r2SCAN+rVV10 run on Ge(100)-(2×1):H, one H per surface dimer atom, reaction Ge-H* + SiMe3(NMe2) → Ge-NMe2* + SiHMe3 (ligand's swap with surface hydrogen), cell cross-section 1.28 nm² parallel to the surface finished: transition-state interatomic distance of the Ge–N bond made in the reaction = 2.07 angstrom, transition-state interatomic distance of the Si–H bond made in the reaction = 1.74 angstrom, d(Ge–H) at the TS (bond cleaved) = 1.83 angstrom, d(Si–N) at the TS (bond cleaved) = 1.99 angstrom, lower bound on the imaginary frequency of the transition state = 92 1/cm